Calculated properties

Calculations on the reaction Zr* + F* + Htfac(g) → Zr(tfac)* + HF(g) (tfac = trifluoroacetylacetonate) at a top Zr atom (originally bonded to 6 F; already out on the surface, 6.4 Å from its lattice site) on fluorinated (-111) surface of monoclinic ZrO2 with 18.0 F atoms per nm² (with surface reconstruction, 1.33 nm² surface cell) with rev-vdW-DF2//r2SCAN+rVV10 (remark: not checked against measurements; the surface has many rebuilt forms, and lower ones may exist; the surface is metastable, as it has a lower form) yield an energy of reaction for ligand uptake of -0.71 eV.

With rev-vdW-DF2//r2SCAN+rVV10, we obtain for the reaction Zr(C2H5)2* + F* + C2H6(g) → Zr(C2H5)3* + HF(g) at a top Zr atom (originally bonded to 6 F) on ZrF4(-111) in the β phase (1.80 nm² supercell) (remark: not checked against measurements) an energy of reaction for ligand uptake of 3.00 eV.